DFT results

At the DD-r²SCANH with spin-orbit coupling level, orthorhombic HgBrCl in P212121 shows an excess of the least direct gap over the band gap by DD-r2SCANH of 0.03 eV.
According to DD-r²SCANH, tetragonal lithium metaborate in P41212 has an excess of the least direct gap over the band gap by DD-r2SCANH of 0.00 eV.